Computed values

formula  case  theory  remark  result
diffusion of oxygen along the Σ5 (310)[001] symmetrical tilt grain boundary in body-centered cubic molybdenum  -  RPBE  the same calculation in r2SCAN missed its lab check; the saddle lies below the minimum in this method, so it's no true barrier  activation energy in the easiest direction minus the bulk value 0.82 eV; segregation-corrected activation energy difference, Q_gb + E_seg − Q_bulk (easiest direction) -1.24 eV
Ti self-diffusion along the (10-11)[1-210] symmetric tilt grain boundary in hcp Ti  -  GGA-PBEsol  the same calculation in r2SCAN missed its lab check; not relaxed in its magnetic state  activation energy in the easiest direction minus the bulk value -1.05 eV
Cu self-diffusion along the Σ13 (510)[001] symmetric tilt grain boundary in fcc Cu  -  r²SCAN  this method missed its lab check; may depend on the cell's width  activation energy in the easiest direction minus the bulk value -1.55 eV
Cu grain-boundary diffusion in the (10-12)[1-210] symmetric tilt GB of HCP Ru  -  RPBE  the same calculation in r2SCAN missed its lab check; may depend on the cell's width  activation energy in the easiest direction minus the bulk value -1.04 eV; segregation-corrected activation energy difference, Q_gb + E_seg − Q_bulk (easiest direction) -1.53 eV
O diffusion along the coincidence interface of Mo(110) with Ta-terminated WC-type TaN(0001)  lattices matched 15:14 by surface cells, in-plane rotation 0.4°, TaN lattice strained to fit by 1.4% and -0.7%  RPBE  the same calculation in r2SCAN missed its lab check; an idealized interface; the saddle lies below the minimum in this method, so it's no true barrier  activation energy in the easiest direction minus the bulk value 1.64 eV; segregation-corrected activation energy difference, Q_gb + E_seg − Q_bulk (easiest direction) -0.69 eV
Mo self-diffusion along the coincidence interface of Mo(110) with Ru(0001)  15:16 surface unit cells, twist angle 24.7°, in-plane strain in Ru of 3% and 0.9%  r²SCAN  this method missed its lab check; an idealized interface; metastable, as the host can rebuild around the defect; may depend on the cell's width  activation energy in the easiest direction minus the bulk value -1.10 eV
Ga diffusion along the Σ7(321)[-111] STGB in fcc Al  -  GGA-PBEsol  the same calculation in r2SCAN missed its lab check; may depend on the cell's width  activation energy in the easiest direction minus the bulk value -0.43 eV; segregation-corrected activation energy difference, Q_gb + E_seg − Q_bulk (easiest direction) -0.64 eV
lateral Mn diffusion within the coincidence-lattice interface of Cu(111) on Ti-terminated TiN(111)  lattices matched 4:3 by surface cells, in-plane rotation 30°, TiN lattice strained to fit by -2.4% and -2.4%  GGA-PBEsol  the same calculation in r2SCAN missed its lab check; an idealized interface; may depend on the cell's width  activation energy in the easiest direction minus the bulk value -0.29 eV; segregation-corrected activation energy difference, Q_gb + E_seg − Q_bulk (easiest direction) -0.37 eV
Rh self-diffusion along the coincidence interface of Rh(111) with Si-terminated 3C-SiC(111)  lattices matched 4:3 by surface cells, in-plane rotation 30°, SiC lattice strained to fit by 0.7% and 0.7%  RPBE  the same calculation in r2SCAN missed its lab check; an idealized interface; metastable, as the host can rebuild around the defect; may depend on the cell's width  activation energy in the easiest direction minus the bulk value -0.59 eV
Cu migration along the Σ9 (221)[1-10] symmetrical tilt grain boundary in fcc Au  -  RPBE  the same calculation in r2SCAN missed its lab check; may depend on the cell's width  activation energy in the easiest direction minus the bulk value -0.14 eV; segregation-corrected activation energy difference, Q_gb + E_seg − Q_bulk (easiest direction) -0.16 eV
Te migration along the Σ9 (221)[1-10] symmetrical tilt grain boundary in fcc Ag  -  r²SCAN  this method missed its lab check; may depend on the cell's width  activation energy in the easiest direction minus the bulk value -0.63 eV; segregation-corrected activation energy difference, Q_gb + E_seg − Q_bulk (easiest direction) -0.97 eV